Crystal  Case  Theory  Remark  O K-edge absorption onset at a cross section of 0.25 Mb [eV]  O K-edge XAS centroid (528–548 eV) [eV]  O K-edge XAS peak position (1st of 2 peaks) [eV]  O K-edge XAS peak position (peak 2 of 2) [eV]
low-density a-InGaZnO4 model with ρ = 4.75 g·cm⁻³  O atom (of a hydroxyl; neighbours Ga at 1.93 Å (which has 4 O), Zn at 2.18 Å (4 O); H at 0.975 Å; 0.98 Å from the defect) at interstitial H (charge +1; as a hydroxyl; nearest metals Ga at 2.4 Å, Zn at 2.5 Å, Zn at 2.7 Å, Zn at 2.7 Å and Zn at 3.2 Å), broadening width 1 eV, energies corrected to reproduce the experimental peak in ZnO  LAK with a full core hole on r2SCAN geometries  such values missed their lab check; a learned potential made the glass  533.43  538.88  535.3  538.4